Simulation summary

DFT-HSE06 run on diamond cubic silicon, In_{Si}–S_{Si} center, charge 0, spin 1/2, about C3v symmetry, nucleus: S with 3 Si at 2.38 to 2.39 Å and 1 In at 2.69 Å, part of the defect, 2.38 Å from the atom with the most spin (remark: probably depends on the cell's size; the isotropic part lacks core polarization) finished: ³³S hfcc a_iso = 249 MHz, uniaxial hyperfine constant (A∥ − a)/2 of sulfur-33 = 2.71 MHz